First-principles data

With DFT (LDA), we obtain for substitutional Al on the Co site (Al(Co)) (6-fold site) in Co3S4 in I41/amd, #141 (1 in 12) (remark: doubtful) a DOS near EF (about ±0.4 eV) of 0.702 states/eV per atom. With DFT-PBEsol, we obtain for Ga3ScAl2N6 in P31m, #157 a volume per atom of 11.5 Å^3/atom. With DFT-PBEsol, we obtain for a CaSb2(100) slab in Cmcm, #63 (6.8 Å film) a DOS near EF (about ±0.2 eV) of 0.518 states/eV per atom. With PBEsol+D3, we obtain for a theta-Al2O3(100) slab (5.8 Å film) a calculated min. direct gap of 4.073 eV. Experimentally, bulk Al2O3 (α, R-3c) has a band gap of 8.7 eV (single crystal). With PBE+D3(BJ), we obtain for VPt2Se6 in C2/m, #12 (remark: doubtful: the cell's symmetry or starting geometry may have kept it from a lower structure) a net magnetic moment μ of 0.16 Bohr magnetons per atom. With RPBE, we obtain for a neutral Si vacancy in Ge3Si3N8 in P-6 (28-atom cell) a largest atomic spin magnetic moment of 0.356 μ_B. With RPBE, we obtain for a neutral interstitial H atom (H(i)) in Mg3ZnIn2 in P-62m, #189 (36-atom cell) a DOS near EF (about ±0.4 eV) of 0.404 states/eV per atom. With PET-OMat-S (machine-learned potential), we obtain for a MgZnO2(010) slab in Cmmm, #65 (7.9 Å film) a surface energy γ of 2.93 J/m². Calculations on NbC in F-43m with DFT-PBEsol yield a DOS near EF (about ±0.4 eV) of 0.495 states/eV per atom. Calculations on a slab cut parallel to the (100) plane of CaBGeP (about 8 Å thick (on the ordered crystal's own axes), with Zr for the outermost Ge) with DFT-PBEsol yield a calculated min. direct gap of 0.286 eV. Calculations on a free-standing 2D crystal of ε-GaSe (2 layers) with PBE+D3(BJ) yield a cleaving energy of 0.31 J/m². Calculations on the neutral Ge vacancy (V(Ge)) in GeSiN2O in Cm, #8 (30-atom cell) with DFT-PBE (remark: doubtful) yield a largest atomic spin magnetic moment of 0.658 μ_B. Calculations on an InGaAlP3(010) slab in Cm, #8 (8.0 Å film) with PET-MAD-S 1.6 (machine-learned potential) yield a surface energy γ of 0.83 J/m². Calculations on a neutral Al-on-Ga antisite defect (Al(Ga)) (site 2 of 6) in Ga3AlSb4 in Pm, #6 (32-atom cell, from the pure elements) with PET-OMat-S (machine-learned potential) yield a formation enthalpy of 0.00 eV. With DFT-PBE, we obtain for the neutral Ni vacancy (V(Ni)) (site 2 of 4) in Ni7Sn4 in P-6m2, #187 (33-atom cell) an average outward movement of the atoms coordinating the defect site of 0.000 Å and a maximum host-atom displacement Δr_max of 0.243 Å. Calculations on a Pb2CGe(11-20) slab in R3m, #160 (4.0 Å film) with r²SCAN+SOC yield a VBM depth below vacuum of 4.53 eV. With rSCAN, we obtain for LiCo3Fe3SiGe3 in R3m, #160 (remark: doubtful: it includes the strain energy of another functional's geometry) an excess enthalpy over a mechanical mixture of R3m LiCo3Fe3Ge4 and R3m LiCo3Fe3Si4 of -6.728 meV atom⁻¹. With RPBE, we obtain for Cs2Pt3S4 in Fmmm (remark: doubtful: it relaxed to a cell whose proportions differ from the given one's by over 8%) a hole effective mass mh* harmonically averaged over directions of 2.655 m_0. Calculations on a Ni2B(100) slab in I4/mcm, #140 (9.9 Å film) with DFT (LDA) yield a work function of 4.74 eV. With DFT-PBEsol, we obtain for the neutral Ni vacancy (V(Ni)) (site 1 of 2) in SbNi2AlO6 in R3, #146 (40-atom cell) a total magnetization of the cell of 0.000 μ_B and a largest atomic spin magnetic moment of 1.517 μ_B. With DFT (r2SCAN), we obtain for Ga2Al3As4Sb in R3m, #160 (remark: doubtful: it includes the strain energy of another functional's geometry) a heat of formation of -0.48 eV atom⁻¹. Calculations on the neutral Cu vacancy (V(Cu)) in Cu2NI in I-4m2, #119 (36-atom cell, from the pure elements) with PBE+D3(BJ) (remark: doubtful: it includes the strain energy of another functional's geometry) yield a formation enthalpy of 1.09 eV. Calculations on substitutional Pb on the Al site (Pb(Al)) (next to 1 Al and 3 S) in Al2SeS in P-6m2, #187 (1 in 16) with DFT (LDA) (remark: doubtful) yield a calculated largest energy gap near the Fermi level of 0.642 eV. Calculations on a neutral Al vacancy (next to 6 Al, 2 Co, 2 Rh and 4 Ru) in RuRhCoAl3 in Amm2 (24-atom cell, from the pure elements) with PET-MAD-S 1.6 (machine-learned potential) yield a formation enthalpy of 4.23 eV.